Simulation summary

[DD-PBE0 on HSE06 geometries] α-aluminium oxide (R-3c), C dopant on an O site next to a N dopant on an O site, charge 0, spin 1/2, about C1 symmetry, nucleus: C with 1 N at 1.54 Å and 3 Al at 1.94 to 2.04 Å, part of the defect and with the most spin: isotropic ¹³C hyperfine coupling a = 52.4 MHz, axial ¹³C hyperfine coupling b (A∥ = a + 2b) = 62.1 MHz, net spin on the atom (in its Voronoi cell) = 0.635 electrons
[PBEsol on HSE06 geometries] wurtzite GaN (P63mc), interstitial N, charge +2, spin 1/2, about C1 symmetry, nucleus: Ga with 4 N at 1.88 to 2.05 Å, 2.7 Å from the atom with the most spin (remark: the isotropic part lacks core polarization): isotropic ⁶⁹Ga hyperfine coupling a = 100 MHz, axial ⁶⁹Ga hyperfine coupling b (A∥ = a + 2b) = 21.8 MHz
[r2SCAN+rVV10] wurtzite Zn0.67Mg0.33O with Be on 16.7% of the cation sites, stress-free, one quasi-random Zn24Mg16Be8O48 cell: mean Bader charge of Zn = 1.27 e, mean Bader charge of Mg = 1.73 e, mean Bader charge of Be = 1.77 e, mean Bader charge of O = -1.51 e
[rev-vdW-DF2//r2SCAN+rVV10] hydroxylated monoclinic ZrO2(-111), with 4.5 bridging OH per nm², reaction hexyne → C6H10* (in which its C bonds to the surface's O; hexyne = 3-hexyne), 1.33 nm² cell (remark: not checked against measurements): reaction energy (from the separated reactants to the adsorbed products) = -0.31 eV
[r2SCAN with HSE06 band edges] HZO (HfZrO4) (P-1), In dopant on a Hf site, atomically ordered alloy, growth limit most favourable to defect formation, indium and hafnium chemical potentials of -2.98 and -9.21 eV, respectively, measured from the elements (remark: not checked against measurements): formation energy with Fermi level at valence band top (charge +1) = 1.46 eV, formation energy with Fermi level at valence band top (charge -1) = 2.89 eV, formation energy with Fermi level in mid gap = 0.20 eV
[HISS + transition-state theory with a kT/h prefactor] normal Al-O bond near the interface of a-Al2O3 on a-InGa3Zn2O8, 0.8 Å into the amorphous Al2O3 from interface 2, total charge 0, reaction: Al-O + H2 → Al-H + H-O (remark: one path at one site in one model; not checked against measurements): log10 of the zero-point-corrected forward rate per second (at 125 °C) = 8.2, log10 of the zero-point-corrected forward rate per second (at 400 °C) = 10.3, log10 of the zero-point-corrected reverse rate per second (at 125 °C) = 11.0, log10 of the zero-point-corrected reverse rate per second (at 400 °C) = 12.0
[harmonic transition-state theory on rev-vdW-DF2] scission of COH* into CO* and H* on the (011) face of IrSi terminated by Si (axes b < a < c) (remark: this method missed its lab check on barriers): log10 of the forward rate constant in s⁻¹ (200 °C) = 8.1, log10 of the forward rate constant in s⁻¹ (300 °C) = 9.0, log10 of the forward rate constant in s⁻¹ (400 °C) = 9.5, log10 of the backward rate constant in s⁻¹ (300 °C, per site at unit coverages) = -1.5
[RPBE-D3//r2SCAN+rVV10] atomic O adsorbed on α-cristobalite SiO2(101) with 4.9 Si-CH3 per nm², coverage 0.61 per nm², reacted: CH3O (with CH3 from the surface, on Si) (remark: not checked against measurements; other products may be lower): reactive adsorption energy from the gas (negative if exothermic) = -5.17 eV